Simulation summary

transition-state theory on r²SCAN+rVV10 predicts that the reaction O-H* + TiCl4 → O-TiCl3* + HCl on a-TiO$_{2}$ with a surface OH coverage of 4.1 per nm² (surface cell area 1.46 nm², p = 10 Pa) (remark: this method missed its lab check on sticking probabilities; a higher saddle may lie on the way; one patch of a glass that a learned potential made; the adsorbed molecule has a nearly broken bond) has an activation energy for reaction out of the adsorbed state from the Arrhenius equation at 250 °C of 0.35 eV, a log10 of the frequency factor for reaction of the adsorbed molecule in s⁻¹ at 250 °C of 13.1 and a log10 of the first-order rate constant for reaction of the adsorbed species, in s⁻¹, at 250 °C of 9.7.